the gas-phase ion-pair formation e⁻ + SnMe3Br → SnMe2Br⁺ + CH3⁻ + e⁻ was studied in CCSD(T)//ωB97X-D3(BJ) (remark: not checked against measurements), where its thermochemical threshold at 0 K equals 9.83 eV. rutile TiO2 ((100) film at +1% biaxial strain, space group Pnnm, the ideal rutile cell's axes, single domain at 0 K and fixed strain) was studied in LDA (remark: the same calculation in r2SCAN+rVV10 missed its lab check; functionals disagree on whether it's polar; undoped rutile TiO2 comes out much too soft), where its out-of-plane differential permittivity averaged over fields from −1 to +1 MV/cm equals 189, its P_ind normal to the film (E = 1 MV/cm) equals 16.60 μC/cm² and its capacitive energy density at 1 MV/cm (E ⊥ film plane) equals 7.68 J/cm³. An O atom (bonded to 2 In and 2 Zn at 1.98 to 2.19 Å) in low-density amorphous InGaZnO4 (5.53 g/cm³) (defect-free quenched configuration #1) was studied in HSE06 on r²SCAN geometries (remark: such values missed their lab check; a learned potential made the glass), where its ¹⁷O quadrupolar coupling constant C_Q equals -4.26 MHz. Mn replacing B at the coherent twin interface with (111) twin plane in BP (F-43m) (rotational twin, charge state -1) was studied in HSE06 on r²SCAN geometries (remark: not checked against measurements; the charge may not stay on the guest; the guest's magnetic state differs between sites; this method finds another magnetic state), where its dopant segregation energy at the site closest to the fault plane, taken from the side of the polar fault with the lower dopant energy, negative values meaning segregation is favored equals -0.723 eV. Within RPBE, the fcc Ir grain boundary (Σ11, asymmetric tilt, planes (995)/(-3 -3 13), rotation axis [1-10]) (remark: not checked against measurements) is found to have a work of separation of 3.86 J m⁻². Within LDA, wurtzite AlN co-doped with Zn (8.33% of cation sites) and Si (8.33% of cation sites) ((0001) film, 0% epitaxial strain, one Al40Zn4Si4N48 SQS supercell) (remark: not checked against measurements) is found to have an ε11^S (static, ⊥ c) of 8.44 and an ε∥(0) for E ∥ c at fixed strain of 9.94. Within r²SCAN + Boltzmann transport, Pd/Si-terminated Fe2P-type Pd2Si(0001) under a thin melt-quenched TiN layer (layer of 44 atoms per nm², mean of 2 samples, cut with its top layer 1.75 Å above the next (Pd/Si) layer, termination variant 1, 145 Å² surface cell) (remark: this method missed its lab check on pure metals; a learned potential made the layer; so thin a layer can crystallize, which makes the result depend on the cell) is found to have a 1 − p, with p the Fuchs specularity parameter (0 for specular reflection) of 0.824 and a (ρ_film − ρ0)·t/2 for a thick film with two identical surfaces of 41.08 μΩ cm nm. An In atom (neighbours O at 2.04, 2.07, 2.14 and 2.14 Å; H at 2.43 Å; nearest metal Ga at 3.25 Å; 2.43 Å from the defect) at interstitial H (charge 0; as H on metal; nearest metals Ga at 1.9 Å, In at 2.4 Å, In at 2.5 Å, In at 2.6 Å and Ga at 2.9 Å) in amorphous oxide with a metal composition of In:Ga:Zn = 3:2:1 was studied in HSE06 on r²SCAN geometries (remark: a learned potential made the glass; this form is never the stable one in HSE06), where its s-orbital spin population in the atom's PAW sphere equals -0.005 electrons, its l = 1 projected spin population in the atom's PAW augmentation sphere equals -0.005 electrons and its nd↑ − nd↓ in the atom's PAW sphere equals 0.002 electrons. tungsten-doped R3m InGaZnO4 with a dopant concentration of 3.1×10²¹ cm⁻³ (25% of the indium sites) (crystalline, Ga and Zn in distinct layers, ordered neutral dopants, lattice constants fixed at pristine r2SCAN values, SOC neglected) was studied in LAK on r²SCAN geometries (remark: not checked against measurements; dopant states pin the Fermi level, so the carrier count is an estimate), where its W contribution to the conduction band minimum equals 15 % and its CBM exchange splitting ΔEex (minority − majority) equals 0.242 eV. Within PBE0-D3(BJ)//ωB97X-D3(BJ), gaseous [TaCl5]2 (name: tantalum pentachloride dimer) (remark: not checked against measurements) is found to have a VIE of 10.47 eV, an adiabatic ionization energy of 9.65 eV, a vertical electron affinity EA_v of 2.87 eV, an adiabatic electron affinity of 3.08 eV and a first VDE of the corresponding monoanion of 3.43 eV. gaseous SiHMe (name: hydrido(methyl)silicon) was studied in PBE0-D3(BJ)//ωB97X-D3(BJ) (remark: this method's mean absolute error is over its lab check's limit), where its adiabatic electron affinity equals 0.84 eV. gaseous Si(vinyl)3 (name: trivinylsilicon) was studied in ωB97M-V without VV10//ωB97X-D3(BJ) (remark: not checked against measurements), where its isotropic static electronic polarizability equals 17.2 Å^3.